When Al1 As1 In1 Sb1 (R3m, No. 160) is calculated with MACE-MPA-0 (machine-learned potential), the ΔHf is -0.23 eV per atom. When InP (P63/mmc) is calculated with LDA, the ΔHf is 0.03 eV per atom. Experimentally, InP (F-43m) has a formation enthalpy of -88.7 kJ/mol (298 K). We ran WC on AgLi3H8N4 (I-4) (remark: doubtful: it includes the strain energy of another functional's geometry) and found that its ΔHf is -0.37 eV per atom. When Ge5 Si3 (P-43m, No. 215) is calculated with PW91, the ΔHf is 0.02 eV per atom.